* monoclinic AlCoCu2 (P2/m, no. 10): GGA-PBE density of states within about 0.2 eV of the Fermi energy 0.567 states/eV per atom, average Fermi velocity 3.791 10⁵ m/s
* CuTlO2 (R-3m), at 6 GPa: GGA-PBEsol density of states within about 0.2 eV of the Fermi energy 0.880 states/eV per atom, average Fermi velocity 2.477 10⁵ m/s, maximum spin magnetic moment on a single atom 0.001 Bohr magnetons
* hexagonal AlN2P (P-6m2, no. 187): r²SCAN density of states within about 0.2 eV of the Fermi energy 0.367 states/eV per atom, average Fermi velocity 5.143 10⁵ m/s
* cubic FeIrMn6N2 (Fm-3m, no. 225), -1.2% biaxial strain in the (001) plane: GGA-PBE (remark: doubtful) density of states within about 0.2 eV of the Fermi energy 1.255 states/eV per atom, E_strained − E_unstrained 6.446 meV per atom
* trigonal C2HfNZr2 (P3m1, no. 156): PW91 density of states within about 0.2 eV of the Fermi energy 0.170 states/eV per atom
* cubic AlFeNiRu (F-43m, no. 216): GGA-PBE density of states within about 0.2 eV of the Fermi energy 0.807 states/eV per atom, average Fermi velocity 2.372 10⁵ m/s, spin polarization near the Fermi level -63.98 %, maximum spin magnetic moment on a single atom 2.921 Bohr magnetons
* hexagonal CuIr (P-6m2, no. 187), +1.5% biaxial strain in the (0001) plane: GGA-PBEsol density of states within about 0.2 eV of the Fermi energy 1.263 states/eV per atom, average Fermi velocity 2.829 10⁵ m/s, E_strained − E_unstrained 9.852 meV per atom, average in-plane stress (tensile positive) 7.752 GPa
* monoclinic Se4SnZr (P2/m, no. 10), on the lattice of ZrSnS4: PBE+D3(BJ) density of states within about 0.2 eV of the Fermi energy 0.212 states/eV per atom
* orthorhombic Si4Ti2VZr (Pmmm, no. 47), at 3 GPa: DFT-LDA density of states within about 0.2 eV of the Fermi energy 0.574 states/eV per atom
* W2MoSi6 (Fmmm), -0.8% uniaxial strain along [010]: DFT-LDA (remark: doubtful) density of states within about 0.2 eV of the Fermi energy 0.087 states/eV per atom
* NbNiSi (F-43m), -0.75% biaxial strain in the (111) plane: GGA-PBEsol density of states within about 0.2 eV of the Fermi energy 0.927 states/eV per atom, average Fermi velocity 3.134 10⁵ m/s, E_strained − E_unstrained 1.620 meV per atom, average in-plane stress (tensile positive) -2.297 GPa
* B20 nickel monosilicide (P2_13, no. 198): GGA-PBE density of states within about 0.2 eV of the Fermi energy 0.342 states/eV per atom, relative energy E_rel (reference: Pnma structure) 95.89 meV per atom
* platinum, at 1.5 GPa: GGA-PBEsol density of states within about 0.2 eV of the Fermi energy 1.753 states/eV per atom, average Fermi velocity 4.403 10⁵ m/s, direction-averaged Drude plasma frequency 8.932 eV, ⟨ρλ⟩ (orientational average) 3.436 10⁻¹⁶ Ω m² [observed: Pt (Fm-3m) at ambient pressure: plasma energy = 5.1 eV]
* Sr2NiCoO6 (P4/mmm): GGA-PBEsol density of states within about 0.2 eV of the Fermi energy 0.827 states/eV per atom, spin polarization near the Fermi level -76.83 %, maximum spin magnetic moment on a single atom 1.832 Bohr magnetons
* orthorhombic CHf2N2V (Immm, no. 71), +2.4% biaxial strain in the (001) plane: GGA-PBE (remark: doubtful) density of states within about 0.2 eV of the Fermi energy 0.503 states/eV per atom, E_strained − E_unstrained 21.43 meV per atom, average in-plane stress (tensile positive) 12.59 GPa
* tetragonal SbSeTh (P4/nmm, no. 129): GGA-PBEsol (remark: doubtful) density of states within about 0.2 eV of the Fermi energy 0.430 states/eV per atom